amorphous indium gallium oxide with an atomic In:Ga ratio of 1:5, Ga atom (bonded to 5 O; 3.12 Å from the defect) at interstitial H (charge -1; as H on metal; nearest metals Ga at 1.6 Å, Ga at 1.7 Å, Ga at 2.7 Å, Ga at 3.1 Å and Ga at 3.1 Å) / r²SCAN (remark: such values missed their lab check; a learned potential made the glass; usually not the lowest form at this charge) / ⁷¹Ga quadrupolar coupling constant C_Q: -14.4 MHz / electric field gradient asymmetry parameter: 0.61
amorphous Ga-Zn oxide (Ga:Zn = 5:1), Ga atom (bonded to 5 O at 1.91 to 1.98 Å), defect-free, quenched sample 7 / r²SCAN (remark: such values missed their lab check; a learned potential made the glass) / ⁷¹Ga quadrupolar coupling constant C_Q: 20.7 MHz / electric field gradient asymmetry parameter: 0.31
amorphous InGaZnO_x (In/Ga/Zn molar ratio 2/3/1), Ga atom (bonded to 4 O at 1.81 to 1.86 Å), defect-free, quenched sample 5 / r²SCAN (remark: such values missed their lab check; a learned potential made the glass) / ⁷¹Ga quadrupolar coupling constant C_Q: 13.6 MHz / electric field gradient asymmetry parameter: 0.72
amorphous gallium zinc oxide with an atomic Ga:Zn ratio of 2:1, Ga atom (bonded to 4 O at 1.82 to 1.90 Å) (the 3rd highest in coupling of 4 such), defect-free, quenched sample 7 / HSE06 on r2SCAN geometries (remark: such values missed their lab check; a learned potential made the glass) / ⁷¹Ga quadrupolar coupling constant C_Q: 13.4 MHz
Ga2O3 in the amorphous state, Ga atom (bonded to 4 O; to 5 O without the defect; 2.27 Å from the defect) at an O vacancy holding one H (charge +1; as H on metal; the missing O was bonded to 3 Ga; nearest metals Ga at 1.8 Å, Ga at 2.2 Å, Ga at 2.3 Å, Ga at 3.1 Å and Ga at 3.6 Å) / HSE06 on r2SCAN geometries (remark: such values missed their lab check; a learned potential made the glass) / ⁷¹Ga quadrupolar coupling constant C_Q: 18.8 MHz